Calculated properties

α-cristobalite SiO2(101) with 4.9 single Si-OH groups per nm², reaction O-Y(MeCp)2* + O3 → O-Y(MeCp)(MeCpO3)* (oxidant's insertion; following O-H* + Y(MeCp)3 → O-Y(MeCp)2* + MeCpH; the grafted Y is bonded to one O and one OH of the surface), surface cell area 1.63 nm² by transition-state theory on r2SCAN+rVV10 (remark: not checked against measurements; an electron probably moves on adsorption; its electronic state is in doubt; one determinant describes ozone poorly; the surface has already gained unpaired spins) => log10 of the rate constant of crossing the barrier in s⁻¹ (from the adsorbed state, 100 °C) 8.1, log10 of the rate constant of crossing the barrier in s⁻¹ (from the adsorbed state, 200 °C) 8.8, log10 of the rate constant of crossing the barrier in s⁻¹ (from the adsorbed state, 300 °C) 9.2, log10 of the rate constant of crossing the barrier in s⁻¹ (from the adsorbed state, 400 °C) 9.5
β-Si3N4(0001) with respective NH2 and NH surface densities of 6.0 and 6.0 nm⁻², reaction N-H* + SiH3(NEt2) → N-SiH3* + HNEt2 (first ligand exchange), 1.50 nm² surface cell by transition-state theory on HSE06-D3(BJ)//r2SCAN+rVV10 (remark: r2SCAN+rVV10 missed its lab check on barriers) => log10 of the rate constant of crossing the barrier in s⁻¹ (from the adsorbed state, 100 °C) -3.5, log10 of the rate constant of crossing the barrier in s⁻¹ (from the adsorbed state, 200 °C) -0.3, log10 of the rate constant of crossing the barrier in s⁻¹ (from the adsorbed state, 300 °C) 1.8, log10 of the rate constant of crossing the barrier in s⁻¹ (from the adsorbed state, 400 °C) 3.3